Simulation summary

formula & system & theory & remark & square of the thickness-mode electromechanical coupling factor k_t [%] \\
\hline
wurtzite AlN with 25% Sc on the cation sublattice, the Sc atoms filling neighboring basal planes in turn & no applied stress or strain, modeled with an Al36Sc12N48 cell & r2SCAN+rVV10 & this method missed its lab check & 6.5 \\
Mg and Hf co-doped wurtzite AlN (16.7% and 16.7% of cation sites, respectively) & (0001) film, equibiaxial strain -2%, one SQS realization, cell contents Al32Mg8Hf8N48 & r²SCAN & the same calculation in r2SCAN+rVV10 missed its lab check & 9.3 \\
wurtzite ZnO with Si on 4.17% of the cation sites and compensating vacancies on 4.17% of the cation sites & stress-free, one quasi-random Zn44Si2O48 cell & PBEsol & not checked against measurements & 6.7 \\
GaN in the B4 (wurtzite) structure & (0001) growth plane, -1% biaxial strain & PBEsol & not checked against measurements & 1.0 \\